{"compound": "orthorhombic Rb2USe3S", "space_group": "Immm, no. 71", "method": "r²SCAN with spin–orbit coupling", "electronic band gap at the r2SCAN+SOC level [eV]": 0.05}
{"compound": "monoclinic K2Tl3InBr6", "space_group": "C2/m, no. 12", "method": "r²SCAN with spin–orbit coupling", "electronic band gap at the r2SCAN+SOC level [eV]": 2.29}
{"compound": "C24H40O6", "space_group": "P-1", "method": "r²SCAN with spin–orbit coupling", "electronic band gap at the r2SCAN+SOC level [eV]": 4.80}
{"compound": "rhombohedral NaTl2YCl6", "space_group": "R-3, no. 148", "method": "r²SCAN with spin–orbit coupling", "electronic band gap at the r2SCAN+SOC level [eV]": 4.31}
{"compound": "Fr5HCl4", "space_group": "Immm", "method": "r²SCAN with spin–orbit coupling", "electronic band gap at the r2SCAN+SOC level [eV]": 3.08}
{"compound": "RbICl4", "space_group": "I4/mcm", "method": "r²SCAN with spin–orbit coupling", "electronic band gap at the r2SCAN+SOC level [eV]": 2.54}
{"compound": "orthorhombic K2NaLiO2", "space_group": "Ibam, no. 72", "method": "r²SCAN with spin–orbit coupling", "electronic band gap at the r2SCAN+SOC level [eV]": 3.44}
{"compound": "SbXeF7", "space_group": "P21/c", "method": "r²SCAN with spin–orbit coupling", "electronic band gap at the r2SCAN+SOC level [eV]": 3.24}
{"compound": "wurtzite AlSb", "method": "r²SCAN with spin–orbit coupling", "electronic band gap at the r2SCAN+SOC level [eV]": 1.21, "experiment": "AlSb (sphalerite, F-43m): band gap 1.58 eV (300 K, indirect)"}
{"compound": "HfZrO4", "space_group": "P4/nbm", "method": "r²SCAN with spin–orbit coupling", "electronic band gap at the r2SCAN+SOC level [eV]": 4.40}
{"compound": "orthorhombic Fr2PtS2", "space_group": "Immm, no. 71", "method": "r²SCAN with spin–orbit coupling", "electronic band gap at the r2SCAN+SOC level [eV]": 1.43}
{"compound": "MgBr2·H2O", "space_group": "Pnma", "method": "r²SCAN with spin–orbit coupling", "electronic band gap at the r2SCAN+SOC level [eV]": 5.14}